{"compound": "amorphous multicomponent oxide with In, Ga and Zn cations in a mole ratio of 2:3:1", "system": "O atom (bonded to 1 In, 2 Ga and 1 Zn; 2.41 Å from the defect) at an O vacancy holding two H (charge 0; as two H on metals; the missing O was bonded to 1 In and 2 Ga; nearest metals Ga at 1.8 Å, In at 2.2 Å, Ga at 2.4 Å, Ga at 3.4 Å and Ga at 3.8 Å)", "method": "LAK on r2SCAN geometries", "remark": "such values missed their lab check; a learned potential made the glass", "quadrupole coupling C_Q of ¹⁷O [MHz]": -1.86}
{"compound": "the gas-phase reaction Hf(CH3CH(CH3)O)4 + SiH3NHSiH3 → Hf(CH3CH(CH3)O)3(N(SiH3)2) + CH3CH(CH3)OH", "system": "second reactant: a molecular model of an imide bridge; surface modeled: silicon nitride", "method": "PW6B95-D3(BJ)//ωB97X-D3(BJ)", "remark": "not checked against measurements", "reaction enthalpy at 298 K [kJ/mol]": 33.6}
{"compound": "amorphous In-Ga-Zn oxide (In:Ga:Zn = 1:3:6)", "system": "In atom (neighbours O at 2.05, 2.05, 2.10 and 2.17 Å; nearest metal Ga at 3.22 Å; 2.55 Å from the defect) at an O vacancy (charge +2; the missing O was bonded to 3 In and 1 Zn; nearest metals Zn at 2.4 Å, In at 2.4 Å, In at 2.5 Å, In at 2.7 Å and In at 2.9 Å)", "method": "HSE06 ΔSCF on r2SCAN geometries", "remark": "not checked against measurements; a learned potential made the glass; includes a lasting rearrangement of the glass; without the cell's charged background, about 0.2 eV higher per unit of positive charge", "core-level In 3d binding-energy shift (relative to its element's mean in the defect-free film) [eV]": 0.77}
{"compound": "free-standing (101) slab of polar orthorhombic (Pca21) HfO2 with 8 cation layers", "system": "polar axis [001], Cl-substituted surfaces, 1 O per 36 Å² on each face exchanged for 2 Cl apiece", "method": "r2SCAN on r2SCAN+rVV10 geometries", "remark": "not checked against measurements; includes the effect of the field from its faces' net charge; it may have no barrier to the lower form; only metastable", "excess energy per surface area (mean of both faces, relative to the crystal and free HCl and H2O at 0 K) [J/m²]": 0.906, "energy relative to the bulk monoclinic (P21/c) phase and free HCl and H2O at 0 K [meV per cation]": 318.9}
{"compound": "amorphous Ga-Zn oxide (Ga:Zn = 2:1)", "system": "H on metal at an O vacancy holding one H (charge +1)", "method": "r²SCAN", "remark": "such values missed their lab check, which had only other elements; a learned potential made the glass; some sites include a lasting rearrangement of the glass", "size of the quadrupole coupling C_Q of ²H (mean over 25 sites) [MHz]": 0.072, "size of the quadrupole coupling C_Q of ²H (lowest of 25 sites) [MHz]": 0.053, "size of the quadrupole coupling C_Q of ²H (highest of 25 sites) [MHz]": 0.095, "scatter (1σ) of the size of the quadrupole coupling C_Q of ²H (over 25 sites) [MHz]": 0.009, "size of the quadrupole coupling C_Q of ²H (mean over the 6 sites where it's bonded to 1 Ga) [MHz]": 0.071, "size of the quadrupole coupling C_Q of ²H (mean over the 8 sites where it's bonded to 2 Ga) [MHz]": 0.070}
{"compound": "clean ZrN(100)", "system": "ordered monolayer of the amine C6H7N (R-NH2 → RNH2*, R = phenyl)", "method": "r2SCAN+rVV10 on rev-vdW-DF2 geometries", "remark": "this kind of calculation missed its lab check", "packing density with the lowest energy per molecule (out of 3.18, 3.82 and 4.77) [molecules/nm²]": 3.18}
{"compound": "[TaO(C6H5O7)(OH)2]²⁻ in aqueous solution", "system": "distorted octahedral, singlet, ligand bound by 1 alcohol O and 2 carboxyl O, protonated at carboxyl O; ligand, in any protonation state: citrate", "method": "ωB97M-V/SMD//B3LYP-D4 with no outer waters", "intrinsic atomic orbital charge on Ta [e]": 1.87, "intrinsic atomic orbital charge on the citrate ligand [e]": -2.10, "mean intrinsic atomic orbital charge per hydroxide ligand [e]": -0.46, "intrinsic atomic orbital charge on the oxo ligand [e]": -0.84, "intrinsic atomic orbital charge on the most positive H [e]": 0.398}
{"compound": "outward diffusion of F at the stepped Mo(321) surface", "system": "the most weakly bound atom of an adsorbed layer of 10.8 F atoms/nm² (6 per cell), with the others left on the surface, from its most stable site up to 2.15 Å deep to that on the surface", "method": "rev-vdW-DF2 + harmonic transition-state theory", "remark": "not checked against measurements; a lower route may have been missed", "log10 of the rate constant in s⁻¹ (200 °C)": 10.0, "log10 of the rate constant in s⁻¹ (300 °C)": 10.5, "log10 of the rate constant in s⁻¹ (400 °C)": 10.9}
{"compound": "interfacial Mg at coincident Mo(110)/Ti(0001)", "system": "on the most compressed Mo site, 1 solute/1.05 nm², 15:14 surface cells, twisted by 0.4°, Ti strained by 1.4% and -0.6% in plane", "method": "r²SCAN", "remark": "not checked against measurements; an idealized interface, with no sites tried inside the Ti; the partner has distorted; a lower, rearranged form isn't counted", "segregation energy from a substitutional site in bulk Mo (negative if bound) [eV]": 0.35}
{"compound": "quartz (SiO2)", "space_group": "P3_221", "system": "As substituting for Si neighboring Ga substituting for Si, charge -1, spin 1/2, about C1 symmetry, nucleus: Ga with 4 O at 1.80 to 1.82 Å, part of the defect, 3.25 Å from the atom with the most spin", "method": "DD-PBE0 on HSE06 geometries", "remark": "this charge is never the stable one; the isotropic part lacks core polarization", "isotropic ⁶⁹Ga hyperfine coupling a [MHz]": 52.9, "axial ⁶⁹Ga hyperfine coupling b (A∥ = a + 2b) [MHz]": 3.12}
{"compound": "GaAs", "space_group": "F-43m", "system": "Ga-site Ni at the As core of the vacancy-type Frank partial dislocation, b = 1/3⟨111⟩, line direction ⟨110⟩, stacking fault on (111), lowest-energy core structure found, one defect per 16.0 Å of dislocation line", "method": "HSE06 on r2SCAN geometries", "remark": "the same calculation in r2SCAN missed its lab check in Si; includes the potential of a charged line, which depends on the cell", "binding energy to the dislocation (positive if they attract, charge -1) [eV]": 0.44}
{"compound": "interstitial O near the monoclinic HfO2(001)/amorphous SiO2 interface", "system": "2.1 Å into the monoclinic HfO2 from interface 1, bonded to 1 O at charge +2, bonded to 1 Hf + 2 Si at charge -2, Fermi level at the VBM of monoclinic HfO2, against O2 molecules", "method": "r²SCAN", "remark": "one site in one model; its depth differs with its charge; not checked against measurements", "formation energy (charge +1) [eV]": 0.19}